{"compound": "Co₃Ni₅Cu₂", "space_group": "P3m1", "system": "substitutional aluminum impurity at the nickel site (site 5 of 5), with 20% aluminum", "method": "DFT (LDA)", "remark": "doubtful", "total spin magnetic moment of the cell [Bohr magnetons]": 6.779}
{"compound": "ScGaAl₄N₆", "space_group": "P3m1", "system": "substitutional phosphorus impurity at the nitrogen site (site 2 of 6), 1 in every 24 substituted", "method": "DFT-r2SCAN", "cell length a [Å]": 3.212, "unit cell dimension c [Å]": 15.55, "⟨d⟩ from the doped site to its 4 NNs [Å]": 2.180, "ΔV/V (per-atom volumes) [%]": 3.211}
{"compound": "N₂S₃Cl₂", "system": "substitutional arsenic impurity at the sulfur site (site 3 of 3) in a sheet, 1 in every 15 substituted", "method": "DFT-r2SCAN", "remark": "doubtful", "E_vac − E_VBM [eV]": 5.77}
{"compound": "K₂TlBr₃", "space_group": "Immm", "system": "(010) slab, d_slab = 16.3 Å", "method": "DFT (LDA)", "E_vac − E_VBM [eV]": 5.82}
{"compound": "CdZn3Te4", "space_group": "R3m", "system": "(11-20) surface, 6.5 Å film", "method": "HLE16", "calculated lowest direct band-gap energy E_dir [eV]": 2.531}
{"compound": "Bi₃InSe₆", "space_group": "P2₁/m", "method": "PET-OMat-S (machine-learned potential)", "VRH shear modulus G [GPa]": 4.82, "Hill-averaged Young's modulus [GPa]": 12.92, "ν_VRH": 0.340}
{"compound": "La₆BiSbO₆", "space_group": "Cm", "method": "DFT-r2SCAN", "remark": "doubtful", "reciprocal of the direction-averaged inverse hole effective mass [m₀]": 0.351}
{"compound": "BaPdP", "space_group": "P-6m2", "system": "neutral phosphorus vacancy, vs. pure elements, 24 atoms/cell", "method": "MACE-MPA-0 (machine-learned potential)", "energy of formation [eV]": 1.87}
{"compound": "Sc₆GaN₇", "space_group": "I4/mmm", "system": "substitutional magnesium impurity at the scandium site (site 1 of 3), with 3.33% magnesium", "method": "DFT-HSE06", "calculated widest band gap in the vicinity of the Fermi level [eV]": 0.994, "calculated HOMO-LUMO energy gap ΔE_HL [eV]": 0.000}
{"compound": "Gd₂B₃C₂", "space_group": "Cmmm", "system": "(010) slab, d_slab = 20.5 Å", "method": "SevenNet-l3i5 (machine-learned potential)", "surface energy σ [J/m²]": 2.61}
{"compound": "Zr2Ti2C3", "space_group": "C2/m", "system": "(010) surface, 8.1 Å film", "method": "DFT-r2SCAN", "density of electronic states g(E) within roughly 0.2 eV on either side of the Fermi level [states/eV per atom]": 0.640}
{"compound": "pyrite-type PbO₂", "system": "substitutional zinc impurity at the lead site, with 12.5% zinc", "method": "MS0", "total spin magnetic moment of the cell [Bohr magnetons]": 2.074, "maximum local spin moment [Bohr magnetons]": 0.243}
{"compound": "Fe3PtNi2", "space_group": "P4/mmm", "method": "SevenNet-0 (machine-learned potential)", "VRH shear modulus G [GPa]": 54.81, "Hill-averaged Young's modulus [GPa]": 150.1, "elastic stiffness constant C11 [GPa]": 308.8, "elastic stiffness constant C12 [GPa]": 107.8, "elastic stiffness constant C13 [GPa]": 158.5, "elastic stiffness constant C33 [GPa]": 254.1}
{"compound": "IrPt₂Sn₄", "space_group": "R-3m", "system": "(11-20) slab, d_slab = 10.6 Å", "method": "DFT-HSE06", "calculated electronic band gap [eV]": 0.00}
{"compound": "ZnTe", "space_group": "P6₄22", "expt.": "ZnTe (sphalerite, F-43m): band gap = 2.2 eV", "method": "DFT-HSE06", "calculated widest band gap in the vicinity of the Fermi level [eV]": 1.277, "calculated HOMO-LUMO energy gap ΔE_HL [eV]": 1.277}
{"compound": "Y₈GaTe₄S₃", "space_group": "R-3m", "system": "substitutional selenium impurity at the tellurium site (site 1 of 2), 1 in every 8 substituted", "method": "rev-vdW-DF2", "remark": "doubtful: it includes the strain energy of another functional's geometry", "energy of substitution [eV]": -0.82}
{"compound": "wolframite-type ScNbO₄", "system": "substitutional calcium impurity at the scandium site, 1 in every 4 substituted", "method": "SOGGA11", "energy of substitution [eV]": 3.65}
{"compound": "Pt₅PdGe₂Si", "space_group": "Amm2", "system": "(010) slab, d_slab = 5.7 Å", "method": "r2SCAN+D3(BJ)", "remark": "doubtful: it includes the strain energy of another functional's geometry", "surface energy σ [J/m²]": 1.85}
{"compound": "Hf3NiGe2", "space_group": "Pnma", "method": "DFT-HSE06", "calculated electronic band gap [eV]": 0.00}
{"compound": "Ba2CoB2O6", "space_group": "C2/m", "method": "DFT-HSE06", "remark": "not the ground state", "mean atomic volume [Å3/atom]": 12.7}
{"compound": "BaPbHf2O6", "space_group": "Pmm2", "system": "N substituting for O (site 4 of 4), 8.33% N", "method": "DFT-r2SCAN", "cell length a [Å]": 4.157, "b lattice parameter [Å]": 8.407, "unit cell dimension c [Å]": 4.148, "⟨d⟩ from the doped site to its 2 NNs [Å]": 2.162, "ΔV/V (per-atom volumes) [%]": 1.308}
{"compound": "La₃Pt₄", "space_group": "R-3", "system": "substitutional palladium impurity at the platinum site (site 2 of 3), 1 in every 16 substituted", "method": "DFT-r2SCAN", "energy of substitution [eV]": 0.55}
{"compound": "La₄Cu₂O", "space_group": "I4/mmm", "system": "(100) slab, d_slab = 12.3 Å", "method": "r2SCAN+rVV10", "density of electronic states g(E) within roughly 0.2 eV on either side of the Fermi level [states/eV per atom]": 0.900}
{"compound": "Ga₃Al₃N₂P₄", "space_group": "Pm", "system": "substitutional germanium impurity at the gallium site (next to 3 N), 1 in every 6 substituted", "method": "DFT (LDA)", "calculated HOMO-LUMO energy gap ΔE_HL [eV]": 0.000}